Task: estimate the r²SCAN result for Cu2InGaS4 [I-4].
Answer: frequency of the strongest IR mode 305 cm-1, highest infrared intensity among the vibrational modes 546 km/mol, sum of IR intensities 1914 km/mol and max. polar LO freq. 365 cm-1

Task: estimate the r²SCAN+U result for ScFeMgO4 [Imma] (at 600 K).
Answer: 3rd-order/2nd-order force ratio in percent for thermal displacements with classical statistics 23, percentage of the inverse lifetime of heat-carrying phonons due to four-phonon collisions 7 and tunnelling contribution as a percentage of thermal conductivity 6

Q: What does r²SCAN give for YBa2O3F [P4/nmm]?
A: The ε_∞ is 3.47, the refractive index is 1.86, the birefringence is 0.023, the reflectance R (hν < E_g) is 0.091, the electronic polarizability is 14.0 Å³ per formula unit and the max. polar LO freq. is 617 cm-1.

Task: estimate the r²SCAN result for Ga2ZnGeN4 [I-42m] (at 600 K).
Answer: 3rd-order/2nd-order force ratio in percent for thermal displacements with classical statistics 20, percentage of the inverse lifetime of heat-carrying phonons due to four-phonon collisions 8 and tunnelling contribution as a percentage of thermal conductivity 1